DFT results

rev-vdW-DF2 gives atomic Cl adsorbed on Co/Si-terminated CoSi(100) precovered with 3.4 N(CH$_3$)$_2$ per nm² (supercell area of 1.17 nm²) a net Bader charge on the adsorbate of -0.59 e, a work function change on adsorption of 0.41 eV and a highest harmonic wavenumber of the adsorbate of 231 cm-1.
rev-vdW-DF2 predicts that AlI3 adsorbed on Al/Sc-terminated Al3Sc(111) precovered with 2.5 acac per nm² (2.03 nm² cell, acac: acetylacetonate) (remark: the layer rearranges into a higher form than its reference, and a lower one may exist; an adsorbed state may be short-lived) has a net Bader charge on the adsorbate of -0.91 e, a work function change on adsorption of 0.20 eV and a highest harmonic wavenumber of the adsorbate of 309 cm-1.
rev-vdW-DF2 predicts that NiCl on Ni/Si-terminated NiSi(111) with 2.6 preadsorbed Si atoms per nm² (supercell area of 1.16 nm²) has a net Bader charge on the adsorbate of -0.97 e, a work function change on adsorption of 0.09 eV and a highest harmonic wavenumber of the adsorbate of 283 cm-1.
rev-vdW-DF2 predicts that AlHI on Al-terminated Ni$_2$Al$_3$(10$\bar{1}$1) has a net Bader charge on the adsorbate of -0.63 e, a work function change on adsorption (one adsorbate per 1.21 nm²) of 0.82 eV and a highest harmonic wavenumber of the adsorbate of 1401 cm-1.
rev-vdW-DF2 predicts that CH$_3$ on CH$_3$-precovered (6.6 nm⁻²) Al/Co-terminated CoAl(110) (supercell area of 0.91 nm²) has a net Bader charge on the adsorbate of -0.40 e, a work function change on adsorption of -0.10 eV and a highest harmonic wavenumber of the adsorbate of 2973 cm-1.
rev-vdW-DF2 predicts that CH$_3$CH$_2$CHC adsorbed on η2-CuAl(001) terminated by Al and Cu (axes b < c < a) has a net Bader charge on the adsorbate of -1.48 e, a work function change on adsorption (one adsorbate per 1.23 nm²) of -0.30 eV and a highest harmonic wavenumber of the adsorbate of 3013 cm-1.
rev-vdW-DF2 predicts that SiH$_3$/Mo$_3$Si(110) (Si termination, PF$_3$ precoverage 3.7 nm⁻²) (supercell area of 1.35 nm²) has a net Bader charge on the adsorbate of -0.09 e, a work function change on adsorption of -0.05 eV and a highest harmonic wavenumber of the adsorbate of 2079 cm-1.
rev-vdW-DF2 predicts that SiH3N(CH3)2 adsorbed on Ni-terminated δ-Ni2Si(100) (axes b < a < c) precovered with 5.7 CO per nm² (1.05 nm² cell) (remark: the layer rearranges into a higher form than its reference, and a lower one may exist; an adsorbed state may be short-lived; it may split as it lands) has a net Bader charge on the adsorbate of 0.09 e, a work function change on adsorption of -0.55 eV and a highest harmonic wavenumber of the adsorbate of 3006 cm-1.